GeSe (amorphous), reaction Ge-Ge + H2 → Ge-H + H-Ge of one molecule with one Ge-Ge bond, at one 2.52 Å bond picked as typical, with the attacked Ge bonded to 4 Ge, and the leaving Ge to 2 Se and 2 Ge at angles of 85°, 114° and 120° to the bond by PBE0-D3(BJ) on r2SCAN+rVV10 geometries (remark: not checked against measurements; a learned potential made the glass) → encounter complex energy relative to the infinitely separated molecule and glass 0.08 eV
As$_2$Se$_3$ (amorphous), reaction As-Se + HF → As-F + H-Se of one molecule with one As-Se bond, at one 2.4 Å bond picked as typical, with the attacked As bonded to 3 Se, and the leaving Se to 2 As at an angle of 100° to the bond by rev-vdW-DF2 on r2SCAN+rVV10 geometries (remark: not checked against measurements; a learned potential made the glass) → encounter complex energy relative to the infinitely separated molecule and glass -0.34 eV
GeS$_2$ (amorphous), reaction Ge-S + HBr → Ge-Br + H-S of one molecule with one Ge-S bond, at one 2.21 Å bond picked for a low transition state, with the attacked Ge bonded to 4 S, and the leaving S to 2 Ge at an angle of 99° to the bond by r2SCAN on r2SCAN+rVV10 geometries (remark: not checked against measurements; a learned potential made the glass) → encounter complex energy relative to the infinitely separated molecule and glass -0.15 eV
LaAlO$_3$ (amorphous), reaction La-O + H2 → La-H + H-O of one molecule with one La-O bond, at one 2.4 Å bond picked for a low transition state, with the attacked La bonded to 7 O, and the leaving O to 1 Al and 2 La at angles of 102° and 125° to the bond by PBE0-D3(BJ) on r2SCAN+rVV10 geometries (remark: not checked against measurements; a learned potential made the glass; the search is unsure in glasses with a metal) → encounter complex energy relative to the infinitely separated molecule and glass 0.20 eV
Hf$_2$Si$_2$O$_5$N$_2$ (amorphous), reaction Si-O + HBr → Si-Br + H-O of one molecule with one Si-O bond, at one 1.6 Å bond picked for a low transition state and for a low product, with the attacked Si bonded to 3 O and 1 N, and the leaving O to 1 Si and 1 Hf at an angle of 137° to the bond by PBE0-D3(BJ) on r2SCAN+rVV10 geometries (remark: not checked against measurements; a learned potential made the glass; other bonds change too; the search is unsure in glasses with a metal) → encounter complex energy relative to the infinitely separated molecule and glass 0.34 eV
amorphous Si$_{44}$O$_{66}$ cell representing SiOₓ at x = 1.5, reaction Si-O + HCl → Si-Cl + H-O of one molecule with one Si-O bond, at one 1.63 Å bond picked as typical, with the attacked Si bonded to 4 O, and the leaving O to 2 Si at an angle of 156° to the bond by rev-vdW-DF2 on r2SCAN+rVV10 geometries (remark: not checked against measurements; the glass is a bond-switching model) → encounter complex energy relative to the infinitely separated molecule and glass -0.02 eV
SiOCN (amorphous, 11 at% H, model formula Si$_{40}$O$_{40}$N$_{18}$C$_{10}$H$_{14}$), reaction Si-C + H2S → Si-SH + H-C of one molecule with one Si-C bond, at one 1.88 Å bond picked as typical, with the attacked Si bonded to 2 O, 1 N and 1 C, and the leaving C to 4 Si at angles of 105°, 111° and 122° to the bond by PBE0-D3(BJ) on r2SCAN+rVV10 geometries (remark: not checked against measurements; the glass is a bond-switching model) → encounter complex energy relative to the infinitely separated molecule and glass -0.47 eV
amorphous SiO2 of ordinary density, built by bond switching, reaction Si-O + HBr → Si-Br + H-O of one molecule with one Si-O bond, at one 1.63 Å bond picked for a low product, with the attacked Si bonded to 4 O, and the leaving O to 2 Si at an angle of 133° to the bond by r2SCAN on r2SCAN+rVV10 geometries (remark: not checked against measurements; the glass is a bond-switching model) → encounter complex energy relative to the infinitely separated molecule and glass -0.19 eV
porous OSG (SiCOH) with CH3/Si = 2/3 (Si$_{27}$C$_{18}$O$_{45}$H$_{54}$ cell), reaction Si-CH3 + CH3OH → Si-OCH3 + CH4 of one molecule with one Si-CH3 bond, at one 1.84 Å bond picked as typical, with the attacked Si bonded to 3 O and 1 C, and the leaving C to 3 H and 1 Si at angles of 109°, 111° and 112° to the bond by PBE0-D3(BJ) on r2SCAN+rVV10 geometries (remark: not checked against measurements; the glass is a bond-switching model) → encounter complex energy relative to the infinitely separated molecule and glass -0.52 eV